gaseous GaO(OH), name: hydroxooxogallium | ωB97M-V without VV10//ωB97X-D3(BJ) | permanent dipole moment (PDM) 4.51 D